Computed values

compound, system, theory, remark, electric quadrupole coupling constant C_Q of the O-17 nucleus [MHz], η (EFG)
amorphous ternary oxide containing indium and zinc in a mole ratio of 1 to 5, "O atom (neighbours Zn at 1.95 Å (which has 4 O), Zn at 2.04 Å (5 O), Zn at 2.05 Å (4 O), Zn at 2.11 Å (4 O); 1.92 Å from the defect) at an O vacancy (charge +2; the missing O was bonded to 4 Zn; nearest metals Zn at 1.9 Å, Zn at 2.0 Å, Zn at 2.1 Å, Zn at 2.5 Å and Zn at 2.9 Å)", HSE06 on r2SCAN geometries, such values missed their lab check; a learned potential made the glass, 1.57, 0.53